Simulation summary

formula  symmetry  method  N(E) within ~0.4 eV of EF [states/eV per atom]
MgPt2Al  #139  r²SCAN  0.275